Computed values

The complex formed by an interstitial H atom and substitutional Ge in cubic diamond (C) (N↑ − N↓ equivalent to 0 μB at q = +1 and 1 μB at q = 0) was studied in r²SCAN (remark: it has rearranged away from the named sites; the pair isn't bound at some charges), where its ΔQ in the one-dimensional configuration coordinate diagram (+1/0) equals 0.62 amu^½ Å and its largest single-atom relaxation between charge states +1 and 0 equals 0.29 Å.
Cleavage on the (101) plane of ZrO2 [P42/nmc] (tetragonal structure, cut between atomic planes 1.17 Å apart, with O outermost on both sides) was studied in r²SCAN (remark: on a k-mesh that may miss the band edges), where its computed bandgap at a rigid opening displacement of 0.15 Å equals 4.54 eV, its computed bandgap at a rigid opening displacement of 0.3 Å equals 4.44 eV, its computed bandgap at a rigid opening displacement of 0.39 Å equals 4.37 eV, its computed bandgap at a rigid opening displacement of 0.45 Å equals 4.33 eV, its computed bandgap at a rigid opening displacement of 0.6 Å equals 4.26 eV and its computed bandgap at a rigid opening displacement of 0.8 Å equals 4.16 eV.
Within HSE06-D3(BJ)//r2SCAN+rVV10, the etch step (*N)2(*NH)Si(OH) + HF(g) + NH3(g) → (*N)2(*NH)SiF + H2O(g) + NH3(g) (HF replacing OH, with NH3 as the proton's relay) on β-Si₃N₄(0001) with surface group densities of 6.0 nm⁻² for OH and 6.0 nm⁻² for NH (simulation cell of 1.50 nm²) (remark: one edge is a state of the slab's back; the surface is metastable, as it has a lower form) is found to have a computed band gap of the thin slab before the reaction step, including surface states of 5.01 eV, a slab valence band maximum (VBM) including surface states, relative to vacuum, before reaction of -7.26 eV, an E_LUMO − E_vac of the slab before reaction of -2.25 eV, a computed electronic band gap of the thin slab model at the end of the step, including surface states, with any evolved gas removed of 4.99 eV, a vacuum-referenced energy of the slab's highest occupied state after reaction and desorption of any volatile product of -7.23 eV and a vacuum-aligned lowest unoccupied level of the product slab, free of gaseous products of -2.24 eV.
Within r²SCAN, the complex formed by a C atom occupying an O lattice site and a C atom occupying an Al lattice site in alpha-Al₂O₃ [R3̄c] (charge 0, C1 symmetry, atom: one of the defect's two C, with 1 C, 3 Al and 2 O as neighbours) is found to have an on-site IFC along the stiffest principal axis (rest of the lattice fixed) of 52.6 eV/Å², a middle eigenvalue of the on-site force-constant matrix with all other atoms held fixed of 18.3 eV/Å² and an on-site force constant along the softest direction (all other atoms fixed) of 10.2 eV/Å².
A Zn atom (bonded to 4 O at 1.94 to 2.24 Å) in a-In–Ga–Zn–O with cation ratio In:Ga:Zn = 3:2:1 (quenched sample no. 4, free of defects) was studied in r²SCAN (remark: such values missed their lab check; a learned potential made the glass), where its C_Q (e²qQ/h) of ⁶⁷Zn equals 17.7 MHz and its η (EFG) equals 0.50.
Within HSE06, Sb on Se's site in Ge4SeS3 [P-1] (an ordered alloy) (remark: not checked against measurements) is found to have an emission linewidth at 300 K for electron capture by the 0 charge state of 0.28 eV.
Within r2SCAN+rVV10, (Ti, C)-codoped rock-salt Al₀.₆₇Sc₀.₃₃N with 8.33% of the cations replaced by Ti and 8.33% of the anions by C (relaxed lattice parameters and positions (zero stress), one Al₂₈Sc₁₆Ti₄C₄N₄₄ SQS, no configurational averaging) is found to have an average QTAIM atomic charge of Al of 2.52 e, an average QTAIM atomic charge of Sc of 1.88 e, an average QTAIM atomic charge of Ti of 1.97 e, an average QTAIM atomic charge of N of -2.25 e and an average QTAIM atomic charge of C of -2.38 e.
Within HSE06, N_O point defect close to the interface of amorphous Al₂O₃ on amorphous InGa₃Zn₂O₈ (0.2 Å from interface 1 in a-InGa₃Zn₂O₈, coordinated by 1 Al, 1 Ga and 1 Zn) (remark: one site in one model; not converged with the cell's size; this method missed its lab check) is found to have a U_eff (q = 0) of 0.27 eV.
A surface O atom (bonded to H and Zn, and to Sn of the adsorbate; 0.7 Å above the adsorbate-free surface's top heavy atom) beside the adsorbed product of the step O-H* + Sn(OMe)4 → O-Sn(OMe)3* + MeOH on hydroxyl-terminated wurtzite ZnO(0001) with bridging OH at a surface density of 5.6 nm⁻² (θ = 0.92 nm⁻²) was studied in r2SCAN+rVV10 (remark: the slab has an unscreened polarization field; the product may have lower forms), where its bonded O–H distance equals 0.97 Å, its bonded O–Zn distance equals 2.04 Å and its O–Sn(ads) bond length equals 2.09 Å.
Within HSE06, the complex formed by substitutional Se and substitutional S in Si (charge +1, spin 1/2, about C3v symmetry, nucleus: Si with 4 Si at 2.35 to 2.36 Å, 3.86 Å from the atom with the most spin, mean of 3 alike) (remark: probably depends on the cell's size; sensitive to the k-mesh; the isotropic part lacks core polarization) is found to have a smallest-magnitude principal value of the ²⁹Si hyperfine tensor of -14.3 MHz, an intermediate-magnitude principal value of the ²⁹Si hyperfine tensor of -14.4 MHz and a largest-magnitude principal component of A(²⁹Si) of -15.8 MHz.
Within RPBE on r2SCAN geometries, Mg migration by the vacancy mechanism in TiB2 [P6/mmm] (on Ti's site, paired with a vacancy of Ti) (remark: not checked against measurements; may not be converged with the cell's size) is found to have a solute–vacancy binding energy (positive = attractive) of -0.22 eV.
Within transition-state theory on PBEsol with r2SCAN+rVV10's prefactor, one adsorbed Al atom at a B-type step (triangular microfacet) of Al(111) with an alternating Al–Ge step edge (remark: the same calculation in r2SCAN+rVV10 missed its lab check on barriers; the adatom is metastable, as it's lower once it enters or rearranges the surface; the added element's arrangement is assumed; the prefactor is assumed, and may be tenfold off; only a scale, as the barrier is under 3 kT) is found to have a step-edge exchange rate per path for adatom descent at 25 °C of 3.4e+12 s⁻¹, a step-edge exchange rate per path for adatom descent at 100 °C of 3.5e+12 s⁻¹, a step-edge exchange rate per path for adatom descent at 250 °C of 3.7e+12 s⁻¹ and a step-edge exchange rate per path for adatom descent at 400 °C of 3.8e+12 s⁻¹.
Within r2SCAN with a full core hole, an O atom (neighbours Ga at 1.80 Å (which has 4 O), Zn at 1.91 Å (4 O), Zn at 1.92 Å (4 O)) in amorphous gallium-zinc oxide (1:2 Ga:Zn) (defect-free, melt-quenched sample 5, broadened by 1 eV, energy scale aligned to the experimental peak of ZnO) (remark: not checked against measurements; a learned potential made the glass) is found to have a σ_peak (O K-edge absorption, 1st of 3 peaks) of 0.77 Mb, a maximum cross-section σ_max of O K-edge absorption peak 2 of 3 of 0.93 Mb and a photoabsorption cross-section σ at the 3rd of 3 O K-edge peaks of 0.58 Mb.
A surface O atom (bonded to 4 La; 0.9 Å below the adsorbate-free surface's top heavy atom) beside reacted SiMe3Cl (split into C3H9Si (on O) and Cl (on La)) on hexagonal La₂O₃ with a bare (0001) surface (θ = 0.83 nm⁻²) was studied in HSE06 ΔSCF on r2SCAN+rVV10 geometries (remark: its lab check passed, but had no case like this; other products may be lower; a little less sure, as it converged slowly), where its O 1s binding energy (referenced to the vacuum level of the adsorbate-free surface, calibrated to one measured line) equals 533.02 eV.
the reaction Si3H8* → SiH3SiHSiH3* + H* on Si-terminated TaSi2(10-12) precovered with 7.9 CH3 per nm² (1.53 nm² cell) was studied in harmonic transition-state theory on r2SCAN+rVV10//rev-vdW-DF2 (remark: the same calculation in rev-vdW-DF2 missed its lab check on clean surfaces' barriers; the layer has a lower arrangement that the search missed; the saddle has no imaginary mode on a rigid slab; the surface itself rearranges; counts from the reactant's rearranged layer; the top may be too high, as its layer is in a higher form than the reactant's; any barrier to entering the layer is left out; the saddle is mainly another motion than the bond's breaking; further bonds break past the saddle), where its common logarithm of the reaction probability per surface collision from the gas phase at 300 °C, layer blocking not included equals -18.1.
Within rev-vdW-DF2, Si₃H₈ adsorbed on F-precovered (14.8 nm⁻²) Si-terminated Mo₃Si(110) (in-plane cell area 1.35 nm²) (remark: the surface itself rearranges; the layer rearranges into a lower form than its reference; it may split as it lands; may include a further rebuilding of the surface) is found to have a longest Si-H bond length in the adsorbate of 1.50 Å and a Si–Si bond distance in the adsorbate of 2.35 Å.
Within r²SCAN, an O atom (bonded to 2 Ga; 3.06 Å from the defect) at interstitial H (charge -1; as H on metal; nearest metals Ga at 1.7 Å, Ga at 1.8 Å, Ga at 2.8 Å, Ga at 3.0 Å and Ga at 3.6 Å) in amorphous Ga-Zn oxide (Ga:Zn = 5:1) (remark: such values missed their lab check; a learned potential made the glass; usually not the lowest form at this charge; includes a lasting rearrangement of the glass; the sign means little, as η is near 1) is found to have a ¹⁷O quadrupole coupling constant (C_Q) of -4.48 MHz and a η (EFG) of 0.93.
diffusion of the N vacancy along the Σ5 (310)[001] symmetric tilt grain boundary in rock-salt ZrN was studied in PBEsol (remark: not checked against measurements), where its point-defect segregation energy from bulk ZrN (negative if exothermic) equals -0.45 eV.
Within rev-vdW-DF2, the reaction Cu(P(CH3)3)(acac)* → Cu(P(CH3)3)* + acac* on Al-terminated θ-CuAl2(001) precovered with 15.9 Al per nm² (1.83 nm² cell, acac: acetylacetonate) (remark: this method missed its lab check on clean surfaces' barriers; the saddle has no imaginary mode on a rigid slab) is found to have a transition-state energy referenced to the vapor-phase reactant of -2.77 eV.
Within r²SCAN, substitutional N on the O site near the interface of SiO₂ on the polar faces of GaN (5.8 Å into the amorphous SiO2 from interface 1, the Ga face, (0001), of GaN against SiO2, at a site bonded to 2 Si, Fermi level at the VBM of GaN, against N2 molecules and O2 molecules) (remark: one site in one model; not checked against measurements) is found to have a formation energy (q = +1) of 5.23 eV, a formation energy (q = 0) of 5.14 eV and a formation energy (q = -1) of 7.24 eV.
Within ωB97M-V//ωB97X-D3(BJ), the gas-phase protolysis Ti(N(CH3)2)2Cl2 + HCOOH → Ti(N(CH3)2)2(HCOO)Cl + HCl (remark: this method missed its lab check on activation energies; the saddle lies below the separated products; a lower saddle may exist) is found to have an enthalpy of the singlet transition state relative to the separated reactants at 298 K of 2.6 kJ/mol.
Within r²SCAN, the complex formed by a Si atom occupying an In lattice site and a F atom occupying an O lattice site in c-In₂O₃ (charge +2, C1 symmetry, local vibrational mode: the 5th highest of 5, in a phonon gap) (remark: may lie within the host's longitudinal optical band) is found to have a KE(O)/KE(mode) for O at 1.70 Å from defect Si (lower ratio of 2 such atoms) of 0.03 and an angle between ⟨100⟩ and the displacement of the defect F atom of 13 °.
A surface Ta atom (bonded to H and 10 Ta, and to F of the adsorbate; level with the adsorbate-free surface's top heavy atom) beside reacted HF (split into F (on Ta) and H (on Ta)) on bare Ta(110) (coverage 0.81 per nm²) was studied in r2SCAN+rVV10 (remark: other products may be lower), where its bonded Ta–H distance equals 2.05 Å, its Ta-Ta bond length (min) equals 2.79 Å, its maximum bond distance r_max(Ta–Ta) equals 3.30 Å and its Ta–F(ads) bond length equals 2.23 Å.
Within rev-vdW-DF2, out-diffusion of nitrogen at the (0001) face of titanium (1.9 N atoms/nm², from the lowest-energy site at a depth of 2.15–4.3 Å to the lowest-energy site within 2.15 Å below the surface) (remark: this method missed its lab check; magnetic, but relaxed without spin) is found to have an overall ΔE‡ (no ZPE correction) of 2.12 eV, a zero-point energy (ZPE) contribution to the activation barrier of -0.04 eV and a prefactor of the rate constant at 300 °C of 9.4e+12 s⁻¹.